DFT results

crystal & symmetry & case & theory & remark & result \\
\hline
trigonal HgZn$_5$Se$_3$Te$_3$ & P3m1 & Va$_\text{Se}^{×}$ defect (site 3 of 3), 36-atom simulation cell & M08-SO & - & calculated maximum bandgap in the neighbourhood of the Fermi energy 2.895 eV; calculated occupied-unoccupied gap 2.895 eV \\
Co2Pd3Ni4 & C2/m & (110) surface, 10.2 Å film & r2SCAN & - & density of electronic states g(E) within roughly 0.2 eV on either side of the Fermi level 0.958 states/eV per atom; spin polarisation in the vicinity of the Fermi level -74.54 %; largest single-site spin moment (m$_{max}$) 2.229 μB \\
triclinic ordered Sn$_{0.25}$Ge$_{0.5625}$Si$_{0.1875}$ & P1 & Va$_\text{Si}^{×}$ defect (next to 3 Ge and 1 Sn), 32-atom simulation cell & HSE06 & - & calculated occupied-unoccupied gap 0.000 eV \\
RhPt8Al2 & C2/m & - & WC & - & density of electronic states g(E) within roughly 0.4 eV on either side of the Fermi level 0.844 states/eV per atom \\
BaSrW2O8 & I-4 & - & mBEEF & doubtful & electron effective mass m* 2.96 mₑ \\
trigonal TaSnS$_3$Se & P3m1 & - & r2SCAN+D3(BJ) & - & density of electronic states g(E) within roughly 0.4 eV on either side of the Fermi level 0.283 states/eV per atom \\
Ni7Si3 & C2/m & (100) surface, 6.0 Å film & PBEsol & doubtful: the average over energy may be far from the value at the Fermi level itself, and can even change the other way & density of electronic states g(E) within roughly 0.2 eV on either side of the Fermi level 0.691 states/eV per atom \\
tetragonal Ca$_3$MgIn$_4$ & P4/mmm & - & MACE-MPA-0 (machine-learned potential) & - & G$_H$ 16.74 GPa; isotropic Young's modulus in the Voigt–Reuss–Hill (VRH) scheme 42.74 GPa; elastic stiffness constant C$_{11}$ 44.30 GPa; elastic stiffness constant C$_{12}$ 23.02 GPa; elastic stiffness constant C$_{13}$ 26.95 GPa; elastic stiffness constant C$_{33}$ 44.62 GPa \\
tetragonal Ca$_2$IrPd$_3$Sn$_4$ & P$\bar{4}$m2 & Pb$_\text{Sn}$ defect (site 1 of 3), 1-in-16 replacement & HSE06 & - & substitution energy E$_{sub}$ 0.57 eV \\
orthorhombic YGe$_2$NbO$_6$(010) slab & Amm2 & 6.2 Å thin film & HSE06 & - & calculated direct band gap 3.994 eV \\
hexagonal Co$_3$Si & P6$_3$/mmc & - & r2SCAN-L & - & density of electronic states g(E) within roughly 0.4 eV on either side of the Fermi level 1.220 states/eV per atom \\
monoclinic Ag$_7$Sn$_3$ & C2/m & - & PET-OMat-S (machine-learned potential) & - & formation energy per atom 0.00 eV/atom \\